formula; space group; system; theory; remark; result
tetragonal BaTiO3; P4mm; interstitial Cu, with the pure elements as reservoirs; DFT-HSE06; "the perfect host is probably unstable at 0 K; a lower state may be missing; not checked against measurements"; "formation energy with the Fermi level at midgap 1.83 eV; favoured charge state with the Fermi energy at the middle of the band gap 2 e; defect formation energy of the +3 charge state for E_F at the valence band edge -2.50 eV; defect formation energy of the +2 charge state for E_F at the valence band edge -1.53 eV; defect formation energy of the +1 charge state for E_F at the valence band edge 1.08 eV"
zinc blende GaAs; F-43m; phosphorus replacing arsenic, each chemical potential set to the energy per atom of the pure element; rev-vdW-DF2 with HSE06 band edges; not checked against measurements; "formation energy with the Fermi level at midgap -0.14 eV; favoured charge state with the Fermi energy at the middle of the band gap 0.00 e"